{"formula": "orthorhombic Ca2Au5Zn5", "sg": "Pmmm", "xc": "r2SCAN", "N(E_F) with SOC [per eV per atom]": 0.38}
{"formula": "tetragonal La4Ir2Pt", "sg": "I-42d", "xc": "r2SCAN", "N(E_F) with SOC [per eV per atom]": 0.22, "cohesive energy with SOC [eV atom⁻¹]": 5.63}
{"formula": "orthorhombic Pt2CuB", "sg": "Cmcm", "xc": "r2SCAN", "N(E_F) with SOC [per eV per atom]": 0.26, "cohesive energy with SOC [eV atom⁻¹]": 5.33}
{"formula": "orthorhombic Ag2Au3Zn3", "sg": "Immm", "xc": "r2SCAN", "N(E_F) with SOC [per eV per atom]": 0.28}
{"formula": "cubic LuPb3", "sg": "Pm-3m", "xc": "r2SCAN", "N(E_F) with SOC [per eV per atom]": 0.66}
{"formula": "Hf3Ti2Zn", "sg": "Cmmm", "xc": "r2SCAN", "N(E_F) with SOC [per eV per atom]": 0.94, "cohesive energy with SOC [eV atom⁻¹]": 4.83}
{"formula": "ScZr4Pt5Sn5", "sg": "R3m", "xc": "r2SCAN", "N(E_F) with SOC [per eV per atom]": 0.26}
{"formula": "tetragonal TlBa2CuHgO5", "sg": "I4mm", "xc": "r2SCAN", "N(E_F) with SOC [per eV per atom]": 0.15}